First-principles data

NbW3GeSi7 (space group No. 44) by SevenNet-0 (machine-learned potential) → minimum optical phonon frequency ω_min at the Γ point (imaginary modes negative) 72.35 cm-1